Calculated properties

the study of doping limits (r²SCAN, against HSE06's band edges) gives ThBaP2 (space group R-3m) a p-type doping limit above the VBM of 0.39 eV and an n-type doping limit (E_CBM − E_F) of -0.89 eV.
HSE06 hybrid DFT predicts that Nd3NS3 (space group Pnma) (remark: 4f levels left out) has a calculated minimum direct band gap of 2.02 eV.
r2SCAN meta-GGA gives Co4LaKGe2As2 (space group P4/mmm) a formation energy from the elements of -0.4 eV/atom.
r2SCAN meta-GGA predicts that the (20-21) surface of ReW3Zr2 (space group P63/mmc) has a surface energy γ of 3.1 J m-2.